First-principles data

Formula & System & Theory & Remark & Result \\
\hline
amorphous Si$_3$N$_4$, surface groups: 4.3 NH$_2$/nm² + 4.3 NH/nm² & reaction [C5H7O2]* + MoOF4 → F* + [C5H7O2]MoOF3 at a full inhibitor layer of acetylacetone (enol) (bound by Hacac + NH2* → C5H7O2* + NH3; 3.4 per nm²), less one molecule per cell,, 1.16 nm² of surface per supercell & HSE06-D3(BJ)//r2SCAN+rVV10 & not checked against measurements; its edge-sharing tetrahedra may be unusually reactive; one patch of a glass that a learned potential made; the slab has a lower form & reaction energy (from the separated reactants to the adsorbed products) -0.43 eV; reaction energy (from the separated reactants to the separated products) -0.57 eV \\
dissociation of adsorbed CH$_3$CHCHC into adsorbed CH$_2$CHCHC and H on the Al/Ir-terminated IrAl(110) surface & - & rev-vdW-DF2 & not checked against measurements & reaction energy (each species adsorbed separately) -0.35 eV \\
COOH* dissociation into CO$_2$* and H* on the Si-terminated C49-TiSi$_2$(021) surface (a < c < b) & - & r2SCAN+rVV10//rev-vdW-DF2 & not checked against measurements & reaction energy (each species adsorbed separately) -0.11 eV \\
pristine TiN(100) & reaction Ru(EtCp)2 → C14H17Ru* + H* (by C-H scission, with the H going to the surface's N; Ru(EtCp)2 = bis(ethylcyclopentadienyl)ruthenium), 1.16 nm² of surface per supercell & RPBE//r2SCAN+rVV10 & not checked against measurements & reaction energy (from the separated reactants to the adsorbed products) 1.93 eV \\
Cu$_2$O(100) with 5.6×10¹⁴ cm⁻² bridging OH (copper native oxide model) & reaction Hf(NMe2)4 → Hf(NMe2)3* + NMe2* (Hf(NMe2)4 = tetrakis(dimethylamido)hafnium) at a full inhibitor layer of bis(dimethylamino)dimethylsilane (bound by SiMe2(NMe2)2 + H* → SiC4H12N* + C2H7N; 1.4 per nm²), less one molecule per cell,, 1.43 nm² of surface per supercell & rev-vdW-DF2//r2SCAN+rVV10 & not checked against measurements; in the adsorbed product the ligand only bridges to the surface & reaction energy (from the separated reactants to the adsorbed products) -1.08 eV \\
reaction Rh(hfac)* → Rh* + hfac* on Rh(111) & hfac: hexafluoroacetylacetonate & rev-vdW-DF2 & this method puts whole depositions too far uphill & reaction energy (each species adsorbed separately) 0.09 eV \\
bare Mo(110) & reaction [C5H14NSi]* + GaCl3 → Cl* + [C5H14NSi]GaCl2* at a full inhibitor layer of (dimethylamino)trimethylsilane (bound by SiMe3(NMe2) → SiC5H14N* + ½ H2; 2.0 per nm²), 1.54 nm² cell & rev-vdW-DF2//r2SCAN+rVV10 & not checked against measurements; other bonds change too & reaction energy (from the separated reactants to the adsorbed products) -3.98 eV \\
CH$_2$C(O)O(a) → CH$_2$CO(a) + O(a) on the Pt(111) facet & - & rev-vdW-DF2 & not checked against measurements & reaction energy (each species adsorbed separately) 0.04 eV \\
reaction Mo(N(CH3)2)2(NH3)* → Mo(N(CH3)2)(NH3)* + N(CH3)2* on Mo/N-terminated β-Mo2N(001) & - & r2SCAN+rVV10//rev-vdW-DF2 & this method puts whole depositions too far uphill & reaction energy (each species adsorbed separately) 0.86 eV \\
reaction Al(acac)(CH3)2* → Al(acac)(CH3)* + CH3* on Al/Co-terminated CoAl(110) & acac: acetylacetonate & RPBE//rev-vdW-DF2 & this method puts whole depositions too far uphill; the program warned about an electronic state & reaction energy (each species adsorbed separately) -0.54 eV \\
Si(111) covered by 1 ML H (one per top Si atom) & etch step (*Si)SiCl3 → *SiCl + SiCl2(g) (SiCl2 leaving), periodic surface cell, 1.15 nm² in area & HSE06-D3(BJ)//r2SCAN+rVV10 & not checked against measurements & reaction energy (to the adsorbed products, before desorption) 1.72 eV \\
the reaction CCCHCHO* → CCCHCO* + H* on Cu(111) & - & r2SCAN+rVV10//rev-vdW-DF2 & not checked against measurements & reaction energy (each species adsorbed separately) 0.72 eV \\
amorphous SiO2 with 4.1 OH per nm², carrying the product of O-H* + RuCpEt(CO)2 → O-Ru(C5H5)(CO)2* + C2H6 & reaction Ru(C5H5)(CO)2* + H2 → RuH(CO)2* + CpH, 1.45 nm² cell & HSE06-D3(BJ)//r2SCAN+rVV10 & not checked against measurements; one patch of a glass that a learned potential made; other bonds change too; the precursor's own reaction is doubtful; the slab has a lower form & reaction energy (from the separated reactants to the adsorbed products) 0.99 eV; desorption energy of the gaseous product 0.28 eV \\
glassy Y$_2$Si$_2$O$_7$ & reaction Si-O + H2O → Si-OH + H-O of one molecule with one Si-O bond, lowest-lying among such bonds considered & rev-vdW-DF2 on r2SCAN+rVV10 geometries & the same calculation in r2SCAN+rVV10 missed its lab check on reaction energies; a learned potential made the glass; the search is unsure in glasses with a metal & reaction energy (from the free gas and the empty glass, negative if favourable) -0.84 eV \\
the reaction WI3* → WI2* + I* on Si-terminated tetragonal WSi2(112) & - & rev-vdW-DF2 & this method puts whole depositions too far uphill & reaction energy (each species adsorbed separately) -0.16 eV \\
splitting of adsorbed BHN(C(CH$_3$)(NCH$_3$))(CH$_3$) into surface-bound BH and N,N'-dimethylacetamidinate fragments on the (111) face of nickel & Me-amd: N,N'-dimethylacetamidinate & RPBE//rev-vdW-DF2 & not checked against measurements & reaction energy (each species adsorbed separately) 0.78 eV \\
reaction cyclo[CH2CH2CH2CHCH2CH2CHCH]* → cod* + H* on Si-terminated PtSi(011) (axes b < a < c) & cod: 1,5-cyclooctadiene & r2SCAN+rVV10//rev-vdW-DF2 & not checked against measurements & reaction energy (each species adsorbed separately) 0.16 eV \\
dissociation of adsorbed CHNH into adsorbed CNH and H on the Co/Si-terminated CoSi(100) surface & - & RPBE//rev-vdW-DF2 & not checked against measurements & reaction energy (each species adsorbed separately) 0.18 eV \\
dissociation of adsorbed Nb(CH$_3$NCH$_2$) into adsorbed Nb and adsorbed CH$_3$NCH$_2$ on the Si-terminated NbSi$_2$(10$\bar{1}$2) surface & - & r2SCAN+rVV10//rev-vdW-DF2 & this method puts whole depositions too far uphill; the surface itself rearranges & reaction energy (each species adsorbed separately) 0.09 eV \\
reaction Al(EtCp)(CH3)* → Al(EtCp)* + CH3* on Al/Ni-terminated NiAl(110) & - & rev-vdW-DF2 & this method puts whole depositions too far uphill & reaction energy (each species adsorbed separately) -0.09 eV \\
bare tetragonal SrTiO3(001), SrO-ended & etch step *OH + *OH → *O + H2O(g) (H2O forming from OH and a neighbouring OH; once the site has reacted with 2 HCl), 1.21 nm² cell & ωB97M-V//r2SCAN+rVV10 & not checked against measurements; the initial surface may have a lower form & reaction energy (to the separated products) 1.50 eV \\
W (110), bare & reaction C5H13O2Si* + H2 → C5H14O2Si + H* at a full inhibitor layer of trimethoxy(propyl)silane (bound by Si(nPr)(OMe)3 → SiC5H13O2* + CH2O* + ½ H2; 2.0 per nm²), 1.48 nm² of surface per supercell & rev-vdW-DF2//r2SCAN+rVV10 & r2SCAN+rVV10 missed its lab check on layers' densities and losses; the reference surface relaxed to a lower form & reaction energy (from the separated reactants to the adsorbed products) -0.13 eV; reaction energy (from the separated reactants to the separated products) 1.20 eV; desorption energy of the gaseous product 1.33 eV \\
elementary step CH$_3$C(O)CCHC(CCH)CH(CH)CH$_2$* + O* → CH$_3$C(O)CCHC(CCH)CH(C)CH$_2$* + OH* on Ru(10$\bar{1}$5) & - & rev-vdW-DF2 & not checked against measurements & reaction energy (each species adsorbed separately) 0.18 eV \\
splitting of Ti(CH$_3$)Cl* into TiCl* and CH$_3$* on the Al$_3$Ti(110) surface with aluminum as the outermost layer & - & RPBE//rev-vdW-DF2 & this method puts whole depositions too far uphill & reaction energy (each species adsorbed separately) 0.20 eV \\